At the ωB97M-V/SMD//B3LYP-D4 level, the first transition state in the aqueous cleavage of the Si-O bond of Si(OH)3-OC2H5 (a cluster model of deposited SiO2) by HF with H3O⁺ (3 further explicit waters, etchant at 1 mol/L, its parts already together, associative path; at this point: Si-F forms and 3 H transfers) shows a WBI(Si–O_leaving) of 0.60, an IAO partial charge of the central Si of 1.91 e, a charge of the departing O atom in the intrinsic atomic orbital basis of -0.70 e and a WBI(Si–F, forming) of 0.20.

According to rev-vdW-DF2, PtCl2(CO)2 adsorbed on a PtSi(011) slab (axes b < a < c), Si-terminated and precovered with 2.5 H per nm² (in-plane cell area 1.58 nm²) (remark: this method missed its lab check on clean surfaces; a pose with a barely broken bond is lower; an adsorbed state may be short-lived; it may split as it lands) has a surface binding energy of the adsorbate, Eb (negative if bound) of -1.91 eV.

According to r2SCAN+rVV10 with HSE06 band edges, a K interstitial defect (K(i)) in InSb-I (remark: a lower state may be missing; this method missed its lab check) has a highest stable defect charge state of 1 e and a lowest value of q among the stable charge states of 0.00 e.

At the TASK on r2SCAN geometries level, fluorine-doped anatase TiO2 (I41/amd), 3.12% O-site substitution, 1.8×10²¹ cm⁻³ (periodic dopants in charge state q = 0, undoped lattice parameters from r2SCAN, w/o SOC) (remark: not checked against measurements) shows a ratio of free-electron concentration to dopant concentration of 1.

At the HSE06-D3(BJ)//r2SCAN+rVV10 level, the reaction O-WCl4* + ZnEt2 → O-WEtCl3* + ZnEtCl (ligand swap with a co-reactant; following O-H* + WCl5 → O-WCl4* + HCl; the grafted W is bonded to one O and one OH of the surface) on α-cristobalite SiO2(101) terminated by 4.9 non-geminal single silanol groups per nm² (A = 1.63 nm² per surface cell) (remark: not checked against measurements) shows a precursor-state adsorption energy before reaction (negative = bound) of -0.82 eV, an E(separated products) − E(separated reactants) of -0.83 eV, an E(separated products, best site found) − E(separated reactants) of -0.79 eV, a pre-desorption reaction energy, from separated reactants to adsorbed products of -1.65 eV and a desorption energy of the gaseous product of 0.82 eV.

At the optB88-vdW//rev-vdW-DF2 level, Ru(cymene)(tmm) adsorbed on Ru(0001) precovered with 1.9 tmm per nm² (1.59 nm² cell, cymene: p-cymene, tmm: trimethylenemethane) (remark: the same calculation in rev-vdW-DF2 missed its lab check on clean surfaces; it binds differently on the clean surface) shows an E_ads − E_ads(clean surface), positive if weaker of 0.45 eV.

According to r2SCAN, an O atom (bonded to 3 In; 3.86 Å from the defect) at an O vacancy with one H 4.0 Å away (charge -1; as H on metal; the missing O was bonded to 4 In; the metals nearest to the vacant site are In at 1.7 Å, In at 1.9 Å, In at 2.0 Å, Zn at 3.7 Å and Ga at 3.8 Å) in non-crystalline In–Ga–Zn oxide with [In]:[Ga]:[Zn] = 4:1:1 (remark: such values missed their lab check; a learned potential made the glass; metals trap two of the electrons, and in HSE06 such forms are almost never as stable as charge +1) has a C_Q (e²qQ/h) of ¹⁷O of 3.62 MHz and an EFG asymmetry parameter η of 0.32.

At the DD-RSH-CAM level, Co substituting for Si (CoSi) in Si2ON2 in Cmc2_1 (remark: less sure for a partly filled d or f shell; a charge may not be stable; the carriers may be the host's own; the host's gap may be too wide; this method missed its lab check) shows a (-2/-4) level's depth below the conduction band minimum of 0.07 eV.

At the HISS level, Re substituting for Ti (ReTi) in tetragonal SrTiO3 (spin magnetic moments of 0 and 1 μB in charge states +3 and +2, respectively) (remark: depends on the cell's size; may include a distortion of the host itself; from an extrapolated curve; such barriers missed their lab check, and real ones can be far lower) shows a classical e⁻ capture barrier (CCD curve crossing, q_initial = +3) of 0.14 eV.

At the r2SCAN ΔSCF on r2SCAN+rVV10 geometries level, a C atom (in C4H10AlO; bonded to 3 H and C; one of 2 alike) of the adsorbed product of the step N-H* + AlMe2(OiPr) → N-AlMe(OiPr)* + CH4 on NH-terminated TiN(111) (1 ML of NH on the sites of the next N layer) (coverage 1.08 × 10¹⁴ cm⁻²) (remark: not checked against measurements; an idealized termination; the product may have lower forms) shows an initial-state part of the C 1s shift (relative to C bonded to 3 H and C in gaseous AlMe2(OiPr), after adding the adsorbate-free surface's work function) of -0.79 eV.

At the DD-PBE0 on HSE06 geometries level, Y on Hf's site next to a vacancy of O in HfO2 in Pca21 (charge +2, spin 1/2, on the O site with 3 Hf at a mean 2.10 Å, about C1 symmetry, nucleus: O with 3 Hf at 2.03 to 2.18 Å, 4.95 Å from the atom with the most spin) (remark: the electron may be partly the host's own) shows an isotropic ¹⁷O hyperfine constant A_iso of -3.10 MHz, an electron–nuclear dipolar coupling constant T for ¹⁷O (A∥ = A_iso + 2T) of -3.67 MHz, a ¹⁷O CQ of 1.76 MHz and a spin-up minus spin-down electron count in the atom's Voronoi cell of 0.020 electrons.

According to harmonic transition-state theory on optB88-vdW//rev-vdW-DF2, the elementary step HCOOH* → COOH* + H* on CO-covered Mo(110) with 7.1 preadsorbed CO per nm² (in-plane cell area 1.12 nm²) (remark: the same calculation in rev-vdW-DF2 missed its lab check on clean surfaces' barriers; the barrier may be too high, as the path starts above the reactants' lowest state) has a base-10 logarithm of the forward reaction rate constant in s⁻¹ at 200 °C of 9.6, a base-10 logarithm of the forward reaction rate constant in s⁻¹ at 300 °C of 10.2, a base-10 logarithm of the forward reaction rate constant in s⁻¹ at 400 °C of 10.7 and a 300 °C reverse rate constant per site at unit coverages, log10(k/s⁻¹) of 5.0.